{"formula": "IrSr₃LiO₆", "sg": "R-3c, rhombohedral", "xc": "DFT (PBEsol)", "energy of formation [eV per atom]": -2.2}
{"formula": "ordered RuP₀.₅As₀.₅", "sg": "Pmc2₁, orthorhombic", "xc": "vdW-DF-cx", "density of states within about 0.2 eV of the Fermi level [states/eV per atom]": 0.545}
{"formula": "VO2", "case": "(100) film, about 9 Å thick, with S for the outermost O", "xc": "DFT (PBE)", "density of states within about 0.2 eV of the Fermi level [states/eV per atom]": 0.384, "spin polarisation near the Fermi level [%]": 86.74, "largest spin moment on one atom [μB]": 1.039}
{"formula": "BaSrTi2O6", "sg": "R3m", "xc": "GLLB-SC", "calculated band gap [eV]": 4.2, "experiment": "Ba0.5Sr0.5TiO3 (alloy, Pm-3m): optical gap 3.05 eV (film, spin-coated at 5500 rpm on Si(100), annealed 850 C, reflectance Tauc plot)"}